First-principles data

PBEsol (partly with r²SCAN force constants) + T-matrix and Boltzmann transport gives Al_Zn in TeZn (charge +1, no free-carrier scattering) (remark: the same calculation in r2SCAN missed its lab check on dopants that give free carriers; the defect's scattering is probably a little low) a defect concentration for a 10% reduction in lattice thermal conductivity at 300 K of 1.1e+20 cm^-3.